Computed values

r²SCAN+rVV10 predicts that monoclinic CrTiTe4 (C2/m) has a layer thickness d (between outermost atomic centres) of 3.45 Å, a stacking period per layer in the parent crystal of 6.50 Å and a shortest interlayer contact of 3.82 Å.